Calculated properties

ωB97M-V//ωB97X-D3(BJ) predicts that gaseous Zr(NEt2)4 (name: tetrakis(diethylamido)zirconium) has a N 2p share of the orbital emptied by vertical ionization of 74 %, a H 1s share of the orbital emptied by vertical ionization of 12 %, a C 2p share of the orbital emptied by vertical ionization of 7 %, a Zr 4d share of the orbital emptied by vertical ionization of 4 % and a root-mean-square radius of the orbital emptied by vertical ionization of 2.0 Å.
ωB97M-V//ωB97X-D3(BJ) predicts that gaseous Si(NMe2)3(OEt) (name: tris(dimethylamino)(ethoxy)silane) has a N 2p share of the orbital emptied by vertical ionization of 74 %, a H 1s share of the orbital emptied by vertical ionization of 18 % and a root-mean-square radius of the orbital emptied by vertical ionization of 2.2 Å.
ωB97M-V//ωB97X-D3(BJ) predicts that gaseous AlMe2(NH2) (name: amidodimethylaluminium) has a N 2p share of the orbital emptied by vertical ionization of 81 %, a C 2p share of the orbital emptied by vertical ionization of 9 %, a Al 3p share of the orbital emptied by vertical ionization of 7 % and a root-mean-square radius of the orbital emptied by vertical ionization of 1.5 Å.
ωB97M-V//ωB97X-D3(BJ) predicts that gaseous ZrCl3(NHtBu) (name: (tert-butylamido)trichlorozirconium) has a N 2p share of the orbital emptied by vertical ionization of 66 %, a C 2p share of the orbital emptied by vertical ionization of 12 %, a Zr 4d share of the orbital emptied by vertical ionization of 9 %, a Cl 3p share of the orbital emptied by vertical ionization of 8 % and a root-mean-square radius of the orbital emptied by vertical ionization of 1.8 Å.
ωB97M-V//ωB97X-D3(BJ) gives gaseous HfCl3(NCO) (name: trichloro(isocyanato)hafnium) a N 2p share of the orbital emptied by vertical ionization of 50 %, a O 2p share of the orbital emptied by vertical ionization of 28 %, a Cl 3p share of the orbital emptied by vertical ionization of 19 % and a root-mean-square radius of the orbital emptied by vertical ionization of 2.1 Å.
ωB97M-V//ωB97X-D3(BJ) gives gaseous Ta(NMe2)5 (name: pentakis(dimethylamido)tantalum (PDMAT)) a N 2p share of the orbital emptied by vertical ionization of 77 %, a H 1s share of the orbital emptied by vertical ionization of 16 % and a root-mean-square radius of the orbital emptied by vertical ionization of 2.3 Å.
ωB97M-V//ωB97X-D3(BJ) gives gaseous InMe2(NHtBu) (name: (tert-butylamido)dimethylindium) a N 2p share of the orbital emptied by vertical ionization of 78 %, a C 2p share of the orbital emptied by vertical ionization of 9 %, a In 5p share of the orbital emptied by vertical ionization of 6 % and a root-mean-square radius of the orbital emptied by vertical ionization of 1.5 Å.
ωB97M-V//ωB97X-D3(BJ) predicts that gaseous ScCl2(NHMe) (name: dichloro(methylamido)scandium) has a N 2p share of the orbital emptied by vertical ionization of 73 %, a Sc 3d share of the orbital emptied by vertical ionization of 10 %, a H 1s share of the orbital emptied by vertical ionization of 10 % and a root-mean-square radius of the orbital emptied by vertical ionization of 1.4 Å.
ωB97M-V//ωB97X-D3(BJ) predicts that gaseous NCl2 (name: nitrogen dichloride) has a N 2p share of the orbital emptied by vertical ionization of 55 %, a Cl 3p share of the orbital emptied by vertical ionization of 44 % and a root-mean-square radius of the orbital emptied by vertical ionization of 1.5 Å.
ωB97M-V//ωB97X-D3(BJ) gives gaseous Zn(NHtBu)2 (name: bis(tert-butylamido)zinc) a N 2p share of the orbital emptied by vertical ionization of 82 %, a C 2p share of the orbital emptied by vertical ionization of 9 % and a root-mean-square radius of the orbital emptied by vertical ionization of 1.5 Å.
ωB97M-V//ωB97X-D3(BJ) gives gaseous MoO2Cl(NEt2) (name: chloro(diethylamido)dioxomolybdenum) a N 2p share of the orbital emptied by vertical ionization of 56 %, a C 2p share of the orbital emptied by vertical ionization of 12 %, a O 2p share of the orbital emptied by vertical ionization of 11 %, a Mo 4d share of the orbital emptied by vertical ionization of 7 %, a Cl 3p share of the orbital emptied by vertical ionization of 6 % and a H 1s share of the orbital emptied by vertical ionization of 6 %.